First-principles data

r²SCAN run on C in an interstice of the coincidence-type interphase boundary between (110)-oriented tetragonal MoSi2 and (0001)-oriented, N-terminated WC-type TaN, interfacial solute density of one atom per 0.71 nm², 4:9 surface cells in coincidence at 0.1°, TaN side strained by 2.8% and 2.5% (remark: not checked against measurements; an idealized interface, with no sites tried inside the TaN; the fracture surfaces are metastable; the host has moments that may be an artifact) finished: free surface segregation energy, bulk MoSi2 interstitial site → TaN fracture surface (negative when surface-bound) = -2.68 eV
r²SCAN run on C interstitial at the coincidence-lattice interface between tetragonal MoSi2(110) and Si-terminated 3C-SiC(111), interfacial solute density of one atom per 0.71 nm², 4:9 surface cells in coincidence at 0.1°, SiC side strained by -2% and -2.3% (remark: not checked against measurements; an idealized interface, with no sites tried inside the SiC) finished: E_FS^seg, bulk MoSi2 interstitial site to MoSi2 fracture surface (negative if bound) = -4.24 eV
r²SCAN run on interstitial H at the coincidence interface of tetragonal MoSi2(110) with N-terminated TiN(111), interfacial solute density of one atom per 0.71 nm², 4:9 surface cells in coincidence at 0.1°, TiN side strained by 0.9% and 0.6% (remark: not checked against measurements; an idealized interface, with no sites tried inside the TiN; the fracture surfaces are metastable) finished: free surface segregation energy, bulk MoSi2 interstitial site → TiN fracture surface (negative when surface-bound) = -2.59 eV
r²SCAN run on interstitial N at the coincidence interface of tetragonal MoSi2(110) with Ru(0001), 1 solute per 1.24 nm², 7:19 surface unit cell match, twist angle 4.2°, Ru strain 1.6% and 1.3% (remark: not checked against measurements; an idealized interface, with no sites tried inside the Ru; the conductor would break within itself first) finished: free-surface segregation energy from an interstitial site in bulk MoSi2 (negative if bound) (solute on the Ru fracture surface) = -4.45 eV